DFT results

amorphous InGaZnO4 of low density (5.53 g/cm³), Ga atom (neighbours O at 1.83, 1.83 and 1.86 Å; H at 1.67 Å; nearest metal In at 3.02 Å; 1.67 Å from the defect) at an O vacancy holding one H (charge +1; as H on metal; the missing O was bonded to 2 In, 1 Ga and 1 Zn; nearest metals Ga at 1.7 Å, Zn at 2.0 Å, In at 2.6 Å, In at 2.9 Å and Ga at 3.2 Å) | LAK on r²SCAN geometries (remark: such values missed their lab check; a learned potential made the glass) | ⁷¹Ga quadrupolar coupling constant C_Q -15.3 MHz | quadrupolar asymmetry 0.61